Simulation summary

r2SCAN run on ZnRh2Hf2 [P4/mbm] finished: calculated band gap = 0.0 eV
PBEsol run on GaCrB2O6 [R-3] finished: lattice constant a = 4.582 Å, c = 14.17 Å, density = 4.628 g/cc, average nearest-neighbor distance = 1.504 Å, minimum distance from Cr to its nearest neighbors = 1.989 Å, distance from Cr to its farthest first-shell neighbor = 1.989 Å
HSE06 run on Sc5OsPd4 [P4/mmm] (remark: without LO-TO splitting) finished: ω_max(Γ) = 330 cm-1
PBEsol run on Mo6C5 [C2/m], with the lattice vectors of Nb6C5 finished: Debye temperature from elastic constants = 455.5 K
HSE06 run on Ga5CoU [P4/mmm] finished: net magnetization = 0.0 μ_B/atom
r2SCAN run on LuFeNO [P4/mmm], spins up-down-up-down finished: calculated band gap = 0.0 eV
r²SCAN+D3(BJ) run on GaS [R-3m], -2% biaxial strain in the (10-10) plane finished: harmonic average of the effective mass of holes over crystal directions = 0.414 m_e, total energy per atom referenced to zero strain = 5.434 meV atom⁻¹, half-trace of the in-plane stress tensor (compression negative) = -1.873 GPa
PET-OMAD-S (machine-learned potential) run on Ni4Ti2ZrHfSi4 [Cm], +0.8% [100] uniaxial strain (remark: doubtful: it relaxed to a cell whose proportions differ from the given one's by over 8%) finished: average volume per atom = 14 Å3/atom
r2SCAN run on ScHf5N6 [C2/m], at 4 GPa finished: calculated band gap = 0.0 eV
TASK run on TiMnBr6 [R-3] finished: largest atomic spin magnetic moment = 4.516 μ_B
PBEsol run on Au3Ge [Pmmn] finished: average volume per atom = 17 Å3/atom
r2SCAN run on GdSH [P4/nmm], at 4 gigapascals finished: calculated band gap = 0.0 eV